| Compound | Symmetry | System | Theory | Remark | Result | lab value |
|---|---|---|---|---|---|---|
| YMgRh₂IrZn | P3m1 | - | r2SCAN meta-GGA | - | calculated bandgap energy 0.00 eV | - |
| (1 0 5)-oriented KMn₂AsTe surface | I4mm | - | r2SCAN+rVV10 | may be polar | surface formation energy 0.57 J/m^2 | - |
| Sc2TiO5 | Cm | - | r2SCAN meta-GGA | - | E_form -3.56 eV/atom | - |
| rhodium vanadium oxide (Rh₇V₃O₂₀) | Cmmm | - | r2SCAN meta-GGA | - | mean atomic volume 10.2 Å³/atom | - |
| BaCu₃SbO₅ | P222₁ | - | r2SCAN meta-GGA | - | density 6.00 g/cm^3; energy above the lowest-energy combination of other phases 50 meV per atom; E_coh per atom 4.47 eV/atom; N(EF) 0.08 per eV per atom | - |
| PdAgGa2 | P4/nmm | - | r2SCAN meta-GGA | - | mean atomic volume 16.8 Å³/atom | - |
| YSbSe | P4/nmm | - | r2SCAN+D4 | - | shear modulus of elasticity 43 GPa; E-modulus 108 GPa | - |
| CuAuO(SeO₃) | P2₁/c | - | r2SCAN+rVV10 | the magnetic order is undecided | magnetic moment per atom 0.00 μB per atom | - |
| Hf-Zn compound Hf₃Zn₂ | I4/mmm | - | r2SCAN meta-GGA | - | magnetic moment per atom 0.00 μB per atom | - |
| Y2HfH7 | P-3m1 | (01-12) surface | r2SCAN meta-GGA | - | workfunction 2.32 eV | - |
| gadolinium molybdenum oxide (GdMo₁₆O₄₄) | P1 | - | r2SCAN+U | - | mean atomic volume 15.7 Å³/atom | - |
| Pd3RhSe4 | P2/m | - | r2SCAN meta-GGA | - | bulk elastic modulus 106 GPa | - |
| indium oxide (In₂O) | Cmcm | - | r2SCAN meta-GGA | - | E_form -1.01 eV/atom | - |
| calcium iron oxide (Ca₂Fe₆O₁₁) | R3̄m | - | r2SCAN meta-GGA | - | bulk elastic modulus 94 GPa | - |
| lithium beryllium chloride (Li₂BeCl₄) | Fd3̄m | - | r2SCAN0 | - | calculated bandgap energy 8.31 eV | - |
| NbOsIr | I41/amd | - | r2SCAN meta-GGA | - | density 17.26 g/cm^3; energy above the lowest-energy combination of other phases -25 meV per atom; E_coh per atom 7.68 eV/atom; N(EF) 0.52 per eV per atom | - |
| indium boride (In₂B) | Immm | - | r2SCAN meta-GGA | - | mean atomic volume 20.4 Å³/atom | - |
| barium lead germanide (Ba₃Pb₄Ge₂) | P3̄m1 | - | r2SCAN with spin-orbit coupling | - | signed inversion gap at the r2SCAN level (positive if normal, negative if inverted) -1.27 eV | - |
| gallium telluride (Ga₂Te) | P3̄m1 | non-spin-polarized | r2SCAN+rVV10 | - | density 5.45 g/cm^3; E_coh per atom 3.05 eV/atom; N(EF) 0.143 per eV per atom | - |
| chromium ruthenium niobium selenide (CrRuNbSe₆) | Pca2₁ | - | the learned potential PET-OMATPES, at its own relaxed structure and not DFT's | - | V0 (MLIP-relaxed structure) 19.63 Å³/atom; MLIP formation energy (MLIP-relaxed structures) -0.584 eV/atom; ΔE_MLIP vs. competing phases (all phases MLIP-relaxed) 183 meV per atom | - |
| BiGaZrO5 | P-1 | - | r2SCAN+rVV10 | - | mean atomic volume 12.8 Å³/atom | - |
| manganese cobalt antimonide (Mn₃CoSb₅) | P6₃/mmc | - | r2SCAN+rVV10 | - | mean atomic volume 22.1 Å³/atom | - |
| niobium molybdenum oxide (Nb₂MoO₆) | Pbcn | - | r2SCAN meta-GGA | - | mean atomic volume 11.4 Å³/atom | - |
| Cs₂(O₃)₂(O₂)Cl₂ | Cmmm | - | r2SCAN meta-GGA | - | density 2.53 g/cm^3; energy above the lowest-energy combination of other phases 337 meV per atom; E_coh per atom 2.65 eV/atom | Cs2(O3)2(O2)Cl2 (H0_2, Pnma): density 3.327 g/cm³ |
| copper manganese tungsten oxide (CuMn₂WO₆) | P1 | - | r2SCAN+U+rVV10 | the magnetic order is undecided | magnetic moment per atom 0.00 μB per atom | - |
| BiSbF | P1 | - | r2SCAN+rVV10 | - | E_form -1.15 eV/atom | - |
| palladium hafnium oxide (PdHf₂O₅) | P1̄ | - | r2SCAN meta-GGA | - | density 9.45 g/cm^3; energy above the lowest-energy combination of other phases 89 meV per atom; E_coh per atom 6.79 eV/atom; N(EF) 0.09 per eV per atom | - |
| zinc hafnium nitride (ZnHfN) | Pmm2 | - | r2SCAN meta-GGA | - | E_form -1.21 eV/atom | - |
| β-Bi₂O₃ | - | - | r2SCAN+rVV10 | - | E_form -1.33 eV/atom | Bi2O3 (α (bismite), P21/c): formation enthalpy -573.9 kJ/mol (298 K) |
| Au2SnO4 | Amm2 | - | r2SCAN+rVV10 | - | E_form -0.86 eV/atom | - |
| MnFeSe2I | C2/m | - | r2SCAN+rVV10 | - | maximum local moment m_max 4.35 Bohr magnetons; magnetization 0.00 T; ferromagnetic stabilization energy relative to the lowest competing magnetic order -245 meV per magnetic atom | - |
| AsTeO4Br | Pmn21 | - | r2SCAN+rVV10 | - | magnetic moment per atom 0.00 μB per atom | - |